amorphous InGaZnO4 (cooled at 270 K/ps), O atom (bonded to 2 In and 1 Ga; 3.09 Å from the defect) at an O vacancy (charge +2; the missing O was bonded to 2 In and 2 Zn; nearest metals In at 2.2 Å, In at 2.4 Å, Zn at 2.7 Å, Zn at 2.9 Å and Zn at 3.1 Å) | DFT-r2SCAN (remark: such values missed their lab check; a learned potential made the glass) | ¹⁷O quadrupole coupling C_Q (eQV_zz/h): 5.56 MHz | quadrupole asymmetry parameter η: 0.27
amorphous In-Zn-O with In:Zn = 1:5, In atom (neighbours O at 2.10, 2.11, 2.18, 2.22 and 2.34 Å; nearest metal Zn at 3.01 Å; 6.63 Å from the defect) at an O vacancy (charge +1; the missing O was bonded to 2 In and 2 Zn; nearest metals Zn at 2.0 Å, In at 2.3 Å, Zn at 2.5 Å, In at 2.9 Å and Zn at 3.3 Å) | DFT-r2SCAN (remark: not checked against measurements; a learned potential made the glass; it may ionize in a larger cell; this method's Ga and In couplings were 30 to 70% too small in two measured radicals; the isotropic part lacks core polarization; this form is never the stable one in HSE06) | A_iso(¹¹⁵In): 126 MHz | principal value of A(¹¹⁵In) with the smallest magnitude: 126 MHz | middle eigenvalue of the In-115 hyperfine matrix (ordered by magnitude): 126 MHz | largest-magnitude principal value of the ¹¹⁵In hyperfine tensor: 127 MHz